At the RPBE at r2SCAN's lattice level, the (Ga_Al + Si_Al) complex in AlN (charge state -1, Cs symmetry) shows a shortest defect bond length d_Si-N from a single-k-point calculation in the 72-site supercell of 1.695 Å.

According to r2SCAN+rVV10, a Si atom (in a molecule with no bond to the surface; bonded to N and 3 C) of intact adsorbed SiMe3(NEt2) on a-Al₂O₃ (7.2 OH/nm²) (areal coverage of 0.90 per square nanometer) (remark: one small patch, and a learned potential made the glass; the surface is metastable, as it has a lower form) has a d(Si–N) of 1.78 Å, a shortest Si-C bond distance of 1.86 Å, a Si-C bond length (max) of 1.87 Å and a Δz above the uppermost heavy atom of the adsorbate-free surface of 1.6 Å.